Sr₂BiBr (R-3m) was studied in PBEsol+D3, where its formation energy equals -1.60 eV/atom.